Compound; System; Theory; Remark; Leading-edge position of the O K-edge XAS at σ_abs = 0.25 Mb [eV]; Normalized first moment of the O K-edge XAS spectrum over 528–548 eV [eV]; O K-edge XAS peak position (1st of 2 peaks) [eV]; Energy of the 2nd of 2 maxima in the oxygen K-edge X-ray absorption spectrum [eV]
a-InZnO (In:Zn = 1:1); "O atom (of a hydroxyl; neighbours Zn at 1.98 Å (which has 4 O), In at 2.15 Å (5 O), Zn at 2.20 Å (4 O); H at 1.004 Å; 1.0 Å from the defect) at interstitial H (charge +1; as a hydroxyl; nearest metals Zn at 2.5 Å, Zn at 2.5 Å, In at 2.6 Å, Zn at 2.9 Å and Zn at 2.9 Å), smeared by 1 eV, energy axis anchored to the peak position measured for ZnO"; LAK with a full core hole on r²SCAN geometries; "such values missed their lab check; a learned potential made the glass"; 533.13; 539.39; 539.1; 544.2